Simulation summary

Q: What does r2SCAN with a full core hole give for an O atom (neighbours Ga at 1.84 Å (which has 4 O), In at 2.16 Å (6 O), In at 2.18 Å (6 O), In at 2.52 Å (6 O)) in amorphous In-Ga-O with In:Ga = 3:1 (defect-free, quenched sample 5, 1 eV broadening, energy scale calibrated to ZnO's measured peak) (remark: not checked against measurements; a learned potential made the glass)?
A: The oxygen K-edge photoabsorption cross section at peak 1 of 3 is 1.23 Mb, the absolute height of the 2nd of 3 peaks in the oxygen K-edge absorption spectrum is 0.84 Mb and the O K-edge XANES peak cross-section (peak 3 of 3) is 0.47 Mb.